First-principles data

Within r²SCAN+rVV10, a surface Zn atom (bonded to 4 O; 1.3 Å below the adsorbate-free surface's top heavy atom) beside intact adsorbed SiH4 on hydroxylated (0001) slab of wurtzite ZnO (bridging OH: 5.6 nm⁻²) (at a coverage of 0.92/nm²) (remark: the slab has an unscreened polarization field; at best metastable, as a reacted form is lower; a bond of the surface opens) is found to have a min. Zn-O bond distance of 1.94 Å and a longest Zn–O bond length of 2.04 Å.